DFT results

Within r2SCAN+rVV10, the (001) surface of Ru3Rh2CoAl6 (Immm) (slab thickness = 12.5 Å) is found to have a mean density of states in a window of roughly ±0.2 eV centred on E_F of 0.398 states/eV per atom. The (100) surface of Ta4Pt (I4/m) (slab thickness = 10.6 Å) was studied in HSE06, where its mean density of states in a window of roughly ±0.2 eV centred on E_F equals 0.571 states/eV per atom. The (100) surface of Au3Ag8 (C2/m) (slab thickness = 13.1 Å) was studied in AM05, where its mean density of states in a window of roughly ±0.2 eV centred on E_F equals 0.282 states/eV per atom. The (100) surface of TiNb4 (C2/m) (20.2 Å film) was studied in r2SCAN+rVV10, where its mean density of states in a window of roughly ±0.2 eV centred on E_F equals 1.299 states/eV per atom. The (110) surface of Sr4Mg3Al (P4/mmm) (5.7 Å film) was studied in HSE06, where its mean density of states in a window of roughly ±0.2 eV centred on E_F equals 0.750 states/eV per atom. The (100) surface of Ni6GeTe2 (I4mm) (slab thickness = 3.7 Å) was studied in r2SCAN, where its mean density of states in a window of roughly ±0.2 eV centred on E_F equals 1.092 states/eV per atom. Within r2SCAN, Sc2InN (P6_3/mmc) is found to have a mean density of states in a window of roughly ±0.2 eV centred on E_F of 0.534 states/eV per atom. Y2Cu6Al (P-3m1) was studied in r2SCAN, where its mean density of states in a window of roughly ±0.2 eV centred on E_F equals 0.455 states/eV per atom. Within PBEsol, LaTi2Ga4 (I4/mmm) is found to have a mean density of states in a window of roughly ±0.2 eV centred on E_F of 0.869 states/eV per atom, a modulus of rigidity (Hill average) of 27.47 GPa, a Hill-averaged Young's modulus of 75.18 GPa, a stiffness matrix element C11 of 174.2 GPa, a stiffness matrix element C12 of 75.48 GPa and a stiffness matrix element C13 of 53.90 GPa. Within r2SCAN+D3(BJ), the (11-20) surface of AgAuCuSn (P3m1) (slab thickness = 4.2 Å) (remark: doubtful) is found to have a mean density of states in a window of roughly ±0.2 eV centred on E_F of 0.339 states/eV per atom. Within v2-sregTM, the (110) surface of MgHf2S4 (C2/m) (slab thickness = 10.2 Å) is found to have a mean density of states in a window of roughly ±0.2 eV centred on E_F of 0.375 states/eV per atom. Ni2ZrGe2 (I4/mmm) was studied in HSE06, where its mean density of states in a window of roughly ±0.2 eV centred on E_F equals 0.373 states/eV per atom. Within HISS, the (110) surface of Pd4Te (P-42_1c) (slab thickness = 15.2 Å) is found to have a mean density of states in a window of roughly ±0.2 eV centred on E_F of 0.467 states/eV per atom. Within PBEsol, Ni2CuIn (I4/mmm) is found to have a mean density of states in a window of roughly ±0.2 eV centred on E_F of 0.366 states/eV per atom, an average Fermi velocity of 6.623 10⁵ m/s, a modulus of rigidity (Hill average) of 60.22 GPa, a Hill-averaged Young's modulus of 161.1 GPa, a stiffness matrix element C11 of 222.6 GPa and a stiffness matrix element C12 of 124.3 GPa. The (001) surface of HT-TiPtGe (Pnma) (slab thickness = 15.0 Å) was studied in r2SCAN+SOC, where its mean density of states in a window of roughly ±0.2 eV centred on E_F equals 0.488 states/eV per atom. Within HSE06, DyAgSn (P6_3mc) (remark: doubtful) is found to have a mean density of states in a window of roughly ±0.2 eV centred on E_F of 1.601 states/eV per atom. The (001) surface of NaMoF6 (Fm-3m) (slab thickness = 12.6 Å) was studied in r2SCAN+rVV10, where its mean density of states in a window of roughly ±0.2 eV centred on E_F equals 0.370 states/eV per atom, its DOS spin polarization near E_F equals 100 % and its largest local magnetic moment (spin contribution) equals 0.674 μ_B. The (100) surface of Hf5CN4 (C2/m) (slab thickness = 18.5 Å) was studied in HSE06, where its mean density of states in a window of roughly ±0.2 eV centred on E_F equals 0.219 states/eV per atom. Within PBEsol, the (11-20) surface of CaIrGaAl (R3m) (slab thickness = 12.8 Å) is found to have a mean density of states in a window of roughly ±0.2 eV centred on E_F of 0.488 states/eV per atom. LaAu2GaSi (P4/nmm) was studied in PBEsol+D3(BJ), where its mean density of states in a window of roughly ±0.2 eV centred on E_F equals 0.364 states/eV per atom. The (001) surface of Sc2Ti2Sn2N (I4/mmm) (22.1 Å film) was studied in LDA, where its mean density of states in a window of roughly ±0.2 eV centred on E_F equals 0.762 states/eV per atom. Within TASK, the (110) surface of La2PdGa (P4/mmm) (slab thickness = 5.1 Å) is found to have a mean density of states in a window of roughly ±0.2 eV centred on E_F of 0.870 states/eV per atom. Within LDA, a (001)-cut slab of HfNb6Mo2 (roughly 9 angstroms thick, using the ordered phase's crystallographic axes, outermost niobium atoms replaced by tantalum) is found to have a mean density of states in a window of roughly ±0.2 eV centred on E_F of 1.009 states/eV per atom. The (001) surface of Sc2Zr2N3 (C2/m) (slab thickness = 5.4 Å) was studied in HSE06, where its mean density of states in a window of roughly ±0.2 eV centred on E_F equals 0.564 states/eV per atom.